With r2SCAN with HSE06 band edges, we obtain for InGaP2 (001) contacted by Pb (remark: this method failed a lab check: a barrier's change between two contacts on one III–V crystal; this method failed a lab check: a barrier's change between two nitrides or other such compounds on Si or Ge) an Ec − EF at the interface of 1.25 eV and an EF − Ev at the interface of 0.480 eV.

Calculations on CdZnTe2 (001) contacted by NiGe with r2SCAN with HSE06 band edges (remark: this method failed a lab check: a barrier's change between two contacts on one III–V crystal; this method failed a lab check: a barrier's change between two nitrides or other such compounds on Si or Ge) yield an Ec − EF at the interface of 0.722 eV and an EF − Ev at the interface of 0.754 eV.

With r2SCAN+rVV10 with HSE06 band edges, we obtain for CaF2-type NiSi2 (111) deposited on cubic BAs (110) (remark: this method failed a lab check: a barrier's change between two metals on one substrate) an Ec − EF at the interface of 1.42 eV and an EF − Ev at the interface of 0.338 eV.

Calculations on cubic TiIr3 (100) deposited on monoclinic BiO2 (100) with r2SCAN+rVV10 with HSE06 band edges (remark: this method failed a lab check: a barrier's change between two metals on one substrate) yield an Ec − EF at the interface of -0.418 eV and an EF − Ev at the interface of 2.73 eV.